Calculated properties

r2SCAN+rVV10 predicts that I₂MnPbTe in P3m1, No. 156 has an electron effective mass of 0.83 m_e.
HSE gives CaBiBr2 in P-3m1 a calculated band gap of 0.51 eV.
r²SCAN predicts that Ga₃Mg₂Mn in Cmcm, No. 63 has a magnetic moment of 0.00 μB/atom.
r2SCAN with spin-orbit coupling predicts that BiInLi₂ in Fm3̄m, No. 225 has a band gap by r2SCAN with spin-orbit coupling of 0.00 eV and a topological band gap by r2SCAN of 0.00 eV.
r2SCAN+rVV10 predicts that AcAgTe₂ in P4̄2₁m, No. 113 has a lowest optical vibration at Γ of 27 cm⁻¹ and a top vibration frequency of 161 cm⁻¹.
r²SCAN predicts that BaFInP in R3̄m, No. 166 has a Debye mean of the sound speeds of 2.74 km/s, a highest sound speed in any direction of 4.66 km/s, a lowest sound speed in any direction of 2.10 km/s, an acoustic impedance of a polycrystal of 21.9 MRayl and a least lattice thermal conductivity at 300 K by Cahill's model of 0.57 W/(m K).
Experimentally, BaO3Ti (Pm-3m) has a band gap of 3.41 eV (thermal gap from high-temperature equilibrium conductivity (above 600 C), conductivity minimum vs PO2) and a density of 6.02 g/cm³ (cubic). HSE gives cubic BaO₃Ti a calculated least direct gap of 3.33 eV, a density of 6.16 g/cm³ and an energy above competing phases of 12 meV/atom.
In the lab, H3N (solid, P213) shows a density of 0.81 g/cm³ (195 K). r2SCAN+rVV10 gives H₃N in P6₃/mmc, No. 194 a density of 0.72 g/cm³, an energy above competing phases of 101 meV/atom and a cohesive energy of 3.21 eV/atom.
r²SCAN predicts that CaN₂Sn₂ in P3̄m1, No. 164 has a static dielectric constant of 17.2.
r²SCAN gives cubic OSZr a static dielectric constant of 17.0.
r2SCAN+rVV10 with independent particles and HSE06's gap, where absorption reaches 1 per μm gives rock-salt ScN in Fm-3m (remark: by direct transitions alone, 1.09 eV above the indirect gap) a photon energy at which absorption reaches 1 per μm of 2.00 eV.
anisotropic Eliashberg theory in r2SCAN gives AgInLi₂ in F4̄3m, No. 216 a superconducting temperature by anisotropic Eliashberg theory in r2SCAN of 0.2 K.
r²SCAN gives CeNSb in P4/nmm, No. 129 a formation energy of -1.26 eV/atom.
r²SCAN predicts that Li5Ir2AlSi2 in R3m has a volume of 13.3 Å³/atom.
r2SCAN+rVV10 gives H₇K₃Pd₃ in Pmmm, No. 47 a calculated band gap of 0.00 eV.
DD-r2SCANH with spin-orbit coupling gives Ga₂LiO₆Sb in Pmn2₁, No. 31 an excess of the least direct gap over the band gap by DD-r2SCANH of 0.00 eV.
GGA-PBE gives Li2PdSe2 in Immm a volume of 21.6 Å³/atom.
GGA-PBEsol predicts that IrPt₂Sc₂Ti in P4mm, No. 99 has a magnetic moment of 0.00 μB/atom.
r2SCAN, for one domain at 0 K predicts that HK₂NbO₄ in Cc, No. 9 has a size of the longitudinal piezoelectric coefficient d along c of 9.0 pC/N.
the Wannier-Mott model (on r2SCAN's masses and permittivity) predicts that Ga₂Se₅ in P2₁, No. 4 has a radius of the exciton by the Wannier-Mott model of 10.5 Å and a binding energy of the exciton by the Wannier-Mott model of 0.101 eV.
r²SCAN gives MoP₂Ru in P6₃/mmc, No. 194 a volume of 14.3 Å³/atom.
r2SCAN+rVV10 predicts that Bi₂KS₄Tl in P2/m, No. 10 has a formation energy of -0.73 eV/atom.
r²SCAN predicts that B₄HfTa in P6/mmm, No. 191 has a density of 11.78 g/cm³, a cohesive energy of 7.40 eV/atom and a states at Fermi level of 0.20 per eV per atom.
r²SCAN gives Li2TiVN3 in R3m a calculated band gap of 0.00 eV.